DFT results

| formula | space group | system | theory | remark | result |
|---|---|---|---|---|---|
| hexagonal lanthanum(III) oxide | P-3m1, trigonal | Si incorporated on the La sublattice adjacent to Sr incorporated on the La sublattice (SiLa–SrLa), charge -2, C1 symmetry, local vibrational mode: the highest of 2, mainly a stretch of O-Si | r²SCAN | its lab check passed, but had no case like this; the structure may be metastable in r2SCAN | change in harmonic wavenumber when the defect's silicon-28 atom is replaced by silicon-30 -7.8 cm⁻¹; harmonic isotopic shift on replacing ¹⁶O with ¹⁸O at a site 1.71 Å from the defect's Si -22.8 cm⁻¹ |
| sapphire (aluminium oxide) | - | Tc incorporated on the Al sublattice (TcAl), charge 0, spin 1, about C1 symmetry, nucleus: O with 3 Al at 1.82 to 1.96 Å and 1 Tc at 2.04 Å, 2.04 Å from the atom with the most spin | HSE | - | ¹⁷O principal hyperfine coupling constant (smallest in magnitude) 1.42 MHz; intermediate-magnitude principal value of the ¹⁷O hyperfine tensor 2.11 MHz; largest-magnitude principal value of the ¹⁷O hyperfine tensor -8.35 MHz; core spin-polarisation contribution to A_iso(¹⁷O) 1.56 MHz |